First-principles data

Compound, Symmetry, System, Method, Remark, Result
ordered In₀.₇₅Al₀.₂₅As, P4̄3m, "indium-site beryllium, atomically ordered alloy, growth limit most favourable to defect formation, beryllium and indium chemical potentials of -0.11 and -0.42 eV, respectively, measured from the elements", r2SCAN+rVV10 with HSE06 band edges + a hydrogenic model with r2SCAN's band mass, not checked against measurements, charge-state 0 formation energy (E_F at the VB maximum) 0.88 eV
hafnon (hafnium silicate), -, "vacancy on the oxygen sublattice paired with oxygen-site nitrogen, at the energy minimum of the migration path", r2SCAN, a rival form or path lies close; not checked against measurements, "min eig(P_ij), elastic dipole tensor, q = -1, E_F − E_VBM = 0 (positive for expansion) -3.5 eV; intermediate principal value of the elastic dipole tensor (positive = expansive) for charge state -1, Fermi level at the VBM 0.2 eV; largest principal elastic dipole component, q = -1, Fermi level referenced to and set at the VBM (positive sign for lattice dilation) 0.5 eV"
α-cristobalite SiO₂(101) slab bearing 4.9 single silanols (≡Si-OH) per square nanometer of surface, -, "band of the symmetric C-H stretch of CH3 bonded to Si (3 modes per cell) at the reacting site before the step O-SiMe3* + InMe3 → O-InMe2* + SiMe4 (earlier: SiMe3(NMe2) binds at O-H and loses NMe2 as HNMe2), 1.6 nm² surface cell", PBEsol, "not checked against measurements; rough, from few k-points", in-plane IR intensity per cell (x + y) 6.9 km/mol
"β-Si₃N₄(0001) (NH₂: 6.0 nm⁻², NH: 6.0 nm⁻²)", -, "band of the scissor of CH2 bonded to C and Si (one mode per cell) at the reacting site after the step N-H* + Si(nPr)(OMe)3 → N-Si(nPr)(OMe)2* + MeOH, 1.5 nm² surface cell", PBEsol, not checked against measurements; the product may have lower forms, infrared intensity per cell for polarization perpendicular to the surface 1.0 km/mol
restructured form of amorphous Al₂O₃ with F, -, "recoil ejection of AlF from the surface, whole AlF group kicked along the outward surface normal, 3 Al–O bonds to the surface, group's Al atom 1.40 Å below the topmost atom, 1.11 nm² cell, 0 K", HSE06 on r2SCAN geometries, not checked against measurements; a learned potential made the glass, frozen-fragment dissociation energy for loss of neutral AlF 10.72 eV
a single O adatom on bare RuAl(110), -, -, transition-state theory on RPBE with rev-vdW-DF2's prefactor, the same calculation in r2SCAN+rVV10 missed its lab check on barriers, Γ_hop per path in the easiest direction at 25 °C 430 s⁻¹; Γ_hop per path in the easiest direction at 100 °C 51000 s⁻¹; Γ_hop per path in the easiest direction at 250 °C 1.2e+07 s⁻¹; Γ_hop per path in the easiest direction at 400 °C 2.4e+08 s⁻¹
reaction Ti(N(CH3)2)2Cl2* + SiCl3* → Ti(N(CH3)2)2Cl* + SiCl4* on Si/Ti-terminated Ti5Si3(0001), -, -, harmonic transition-state theory on RPBE//rev-vdW-DF2, "the program warned about an electronic state; the barrier may be far too high, as the path may not begin at the reactant's lowest pose; further bonds break past the saddle", "log10 of the forward rate coefficient in s⁻¹ per surface site at 200 °C, for unit coverages of the reactants -8.6; log10 of the forward rate coefficient in s⁻¹ per surface site at 300 °C, for unit coverages of the reactants -4.9; log10 of the forward rate coefficient in s⁻¹ per surface site at 400 °C, for unit coverages of the reactants -2.3; log10 k_b (s⁻¹ per site, unit coverages) at 300 °C 2.0"
"Hf₀.₅Zr₀.₅O₂, tetragonal, S.G. P42/nmc, cation sites 6.25% Ba and 12.5% Nb", -, "unstressed, disorder represented by a single Hf₁₃Zr₁₃Nb₄Ba₂O₆₄ quasirandom cell", HSE06 on r2SCAN+rVV10 geometries, "the same calculation in r2SCAN+rVV10 missed its lab check; the tetragonal cell is distorted, and is tetragonal only on average", total energy difference with respect to the polar Pca2_1 polymorph -15.4 meV per formula unit